First-principles data

We ran RPBE//rev-vdW-DF2 on CHCHCHCHCH* + O* -> CHCHCHCHC* + OH* on W (110) and found that its energy barrier measured from the isolated adsorbed reactants is 1.25 eV.
We ran HSE06 on diffusion of the Si_{B}-V_{B} complex in zinc-blende boron nitride (path: the lowest for long-range travel, charge -2) (remark: not checked against measurements) and found that its migration energy barrier is 3.88 eV, its volume of migration, defined as +∂Em/∂p is 0.7 Å³, its dE_m/dε for in-plane biaxial strain, (001) plane (ε > 0 in tension, min. over orientations) is -124 meV/%, its highest slope of migration energy vs. tensile biaxial strain in the (001) plane among hop orientations is 149 meV/%, its min. dE_m/dε over orientations (uniaxial stress ∥ [110], tensile ε > 0) is -67 meV/% and its maximum strain derivative of the migration barrier over orientations, uniaxial stress along [110] (tensile strain positive) is 77 meV/%.
When the reaction Si-O + H2O → Si-OH + H-O of one molecule with one Si-O bond in amorphous phase of Y2Si2O7 (arithmetic mean across 2 typical bonds) is calculated with PBE0-D3(BJ) on r2SCAN+rVV10 geometries (remark: barely checked against measurements; a learned potential made the glass; probably about 0.2 eV too low, to judge by coupled cluster on molecules; the search is unsure in glasses with a metal; many such bonds gave no path; the molecule may have easier ways to react; includes the molecule's move from another atom, where it may react more easily; at some sites a higher saddle may lie on the way), the activation energy Ea from the lowest-energy pre-reaction state at the bond is 1.03 eV.
When the ligand transfer F* + NbCl5 → Cl* + NbFCl4, which hands Cl to a top Al atom (originally bonded to 3 O and 3 F) on F-terminated α-Al2O3(0001) (15.3 F/nm²) (cell area 1.37 nm²) is calculated with r2SCAN+rVV10 (remark: this method missed its lab check on barriers; a surface atom is also pulled from its site; the products lie above the transition state; the saddle covers only part of the step), the reaction barrier with respect to the adsorbed reactant is 1.97 eV and the TS energy relative to separated reactants is 1.60 eV.
We ran PBEsol on interstitial O at the 1/2⟨111⟩ screw dislocation in Ta (Im-3m) (Burgers vector 1/2⟨111⟩, line along ⟨111⟩, one defect per 8.5 Å of line) and found that its dNN(O) in the bulk is 2.02 angstrom and its Lowdin charge of O, bulk is -0.49 e.
We ran RPBE at r2SCAN's lattice on a Cl substitutional on N (Cl_{N}) in wurtzite gallium mononitride (charge +2, C3v symmetry, atom: the defect's Cl, with 4 Ga as neighbours) and found that its highest single-atom vibrational wavenumber in a 72-site cell with one k-point and all other atoms frozen is 278 1/cm.
We ran CCSD(T)//ωB97X-D3(BJ) on dissociative ionization of gaseous SnOBr into SnO + Br⁺ + 2 e⁻ by electron impact (remark: not checked against measurements) and found that its thermochemical threshold Eth(0 K) is 12.80 eV.
We ran ωB97X-D3(BJ) on gaseous Pt(CO)2(NH3)⁺ (doublet, cation of: amminedicarbonylplatinum) and found that its Hirshfeld charge on Pt is 0.35 e, its lowest net charge of one carbonyl ligand from Hirshfeld population analysis is 0.14 e, its most positive Hirshfeld charge on a single CO ligand is 0.15 e, its q_Hirshfeld(NH3) is 0.37 e, its unpaired spin population on platinum from Hirshfeld analysis is 0.74 and its lowest spin population on any one carbonyl ligand from Hirshfeld analysis is 0.10.
When an In atom (with a share of the trapped electrons; neighbours O at 2.11, 2.17, 2.28 and 2.58 Å; nearest metal In at 2.79 Å; 2.97 Å from the defect) at an O vacancy holding one H (charge -1; as H on metal; the missing O was bonded to 3 In and 1 Ga; nearest metals Ga at 1.6 Å, In at 2.3 Å, In at 2.6 Å, In at 3.0 Å and In at 3.6 Å) in amorphous ternary oxide containing indium and gallium in a mole ratio of 3 to 1 is calculated with r2SCAN (remark: a learned potential made the glass; it may ionize in a larger cell; metals trap two of the electrons, and in HSE06 such forms are almost never as stable as charge +1), the sphere-projected s population difference for the same atom (defective minus defect-free) is 0.16.
We ran RPBE//r2SCAN+rVV10 on the etch step (*O)2SiF2 + HCOOH(g) → (*O)SiF2(OCHO) + *OH (HCOOH breaking the Si-O back bond; once the site has reacted with 1 HF) on amorphous SiO2 surface with a coverage of 4.1 OH/nm² (central Si with r(Si–F) = 1.57, 1.58 Å and r(Si–O) = 1.60, 1.61 Å before reaction, scissile bond 1.61 Å, A_cell = 1.45 nm²) (remark: r2SCAN+rVV10 missed its lab check on barriers; one patch of a glass that a learned potential made; one site of one small amorphous model; the surface is metastable, as it has a lower form) and found that its reaction barrier measured from the adsorbed initial state is 1.04 eV, its barrier height relative to the separated reactants is 0.83 eV and its reverse barrier height is 0.30 eV.
We ran r2SCAN+rVV10 on the reaction N-H* + SiMe3(NMe2) → N-SiMe3* + HNMe2 (first ligand exchange) on β-Si3N4(0001) substrate with reactive-site densities of 6.0 NH2/nm² and 6.0 NH/nm² (surface supercell of 1.50 nm²) and found that its QTAIM (Bader) charge of the reacting H atom at the transition state is 0.49 e and its QTAIM (Bader) charge of the reacting Si atom at the transition state is 2.95 e.
When RhZn (Pm-3m) (J ⟂ [001] within the (110) surface plane, single crystal, Fuchs-Sondheimer-type diffuse surfaces with p = 0) is calculated with r2SCAN + a Boltzmann size-effect model (remark: not checked against measurements; its bulk resistivity comes from a calculation that missed its lab check), the 295 K resistivity of a square nanowire, 5 nm × 5 nm cross-section is 19.2 uOhm cm, the 295 K resistivity of a square nanowire, 10 nm × 10 nm cross-section is 11.8 uOhm cm and the 295 K resistivity of a square nanowire, 20 nm × 20 nm cross-section is 8.02 uOhm cm.